DFT results

Crystal  Symmetry  Theory  Remark  Result
AlBiGaSb  Cc, No. 9  r2SCAN  doubtful: the gap is so narrow that the bands may be inverted  effective mass of electrons 0.01 m0
MoN2  Fd-3m, No. 227  HSE06  -  atomic volume 24.9 Å³/atom